First-principles data

Within r²SCAN+rVV10, Cd2TeSe (space group P6_3mc, #186) (remark: doubtful: it includes the strain energy of another functional's geometry) is found to have an energy of formation of -0.6 eV/atom.